Simulation summary

formula & space group & system & functional & remark & result \\
\hline
LiBaGaF6 & P312 & neutral F vacancy defect (VF), periodic cell with 27 atoms & RPBE & - & net spin magnetization integrated over the cell 1 Bohr magnetons; largest on-site spin moment 0.535 Bohr magnetons \\
ordered LiTa0.5Nb0.5O3 & R-3 & neutral Nb vacancy defect (VNb), periodic cell with 40 atoms & PBEsol & - & net spin magnetization integrated over the cell 5.001 Bohr magnetons; largest on-site spin moment 0.539 Bohr magnetons \\
CuAlCr4S8 & F-43m & neutral S vacancy (next to 3 Cr and 1 Cu), 28-atom cell & PBE & doubtful: the moment doesn't fit the electron count, so bands are partly filled on this k-mesh & net spin magnetization integrated over the cell 25.24 Bohr magnetons; largest on-site spin moment 3.208 Bohr magnetons \\
Ga3AlAs4 & Cm & neutral Ga vacancy (site 1 of 3), 32-atom cell & PBE & doubtful: the moment doesn't fit the electron count, so bands are partly filled on this k-mesh & net spin magnetization integrated over the cell 0.666 Bohr magnetons; largest on-site spin moment 0.113 Bohr magnetons \\
ScBi2AlO6 & R3 & Cd substitutional on Bi (CdBi) (site 1 of 2), Cd doping level: 25% & PBEsol & doubtful & net spin magnetization integrated over the cell 0.979 Bohr magnetons \\
WMoSe2Te2 & P3m1 & As substituting for Se (next to 3 W), 25% As & PBE & doubtful: the moment doesn't fit the electron count, so bands are partly filled on this k-mesh & net spin magnetization integrated over the cell 0.567 Bohr magnetons; largest on-site spin moment 0.343 Bohr magnetons \\
TiGe3Si2N8 & Pm & S substitutional on N (SN) (site 2 of 8), 1 of 24 replaced & PBEsol & - & net spin magnetization integrated over the cell 1 Bohr magnetons; largest on-site spin moment 0.264 Bohr magnetons \\
Zn6S5Se & Cm & Sb substituting for S (site 1 of 5), 1 in 10 & LDA & doubtful: the moment doesn't fit the electron count, so bands are partly filled on this k-mesh & net spin magnetization integrated over the cell 0.554 Bohr magnetons; largest on-site spin moment 0.279 Bohr magnetons \\
PbSrTi2O6 & P4mm & Bi substituting for Sr, 1 in 4 & PBEsol+U & doubtful: the moment doesn't fit the electron count, so bands are partly filled on this k-mesh & net spin magnetization integrated over the cell 0.778 Bohr magnetons; largest on-site spin moment 0.199 Bohr magnetons \\
GaAlNP & P3m1 & Pb substitutional on Ga (PbGa) (next to 4 N), Pb doping level: 25% & revPBE & doubtful: the moment doesn't fit the electron count, so bands are partly filled on this k-mesh & net spin magnetization integrated over the cell 0.531 Bohr magnetons; largest on-site spin moment 0.327 Bohr magnetons \\
beta-Si3N4 & - & C substitutional on N (CN) (site 2 of 2), 1 of 16 replaced & PBE & - & net spin magnetization integrated over the cell 0.999 Bohr magnetons; largest on-site spin moment 0.359 Bohr magnetons \\
montroydite (HgO) & - & N substitutional on O (NO), 1 of 16 replaced & r2SCAN+D3(BJ) & - & net spin magnetization integrated over the cell 1 Bohr magnetons; largest on-site spin moment 0.656 Bohr magnetons \\
MgSbF5 & P2_1/c & Fe substitutional on Mg (FeMg), 1 of 4 replaced & WC & - & net spin magnetization integrated over the cell 4 Bohr magnetons; largest on-site spin moment 3.662 Bohr magnetons \\
alpha-cristobalite GeO2 & P41212 & Al substituting for Ge, 1 in 8 & PBEsol+D3(BJ) & - & net spin magnetization integrated over the cell 0.963 Bohr magnetons; largest on-site spin moment 0.180 Bohr magnetons \\
MgO & I4/mmm & P substituting for O, under +0.8% of biaxial strain in the (001) plane, 1 in 27 & PBE & - & net spin magnetization integrated over the cell 1 Bohr magnetons; largest on-site spin moment 0.314 Bohr magnetons \\
ordered Ge0.75Si0.25 & P3m1 & P substitutional on Si (PSi) (site 2 of 2), P doping level: 12.5% & PBEsol & doubtful & net spin magnetization integrated over the cell 0.245 Bohr magnetons; largest on-site spin moment 0.017 Bohr magnetons \\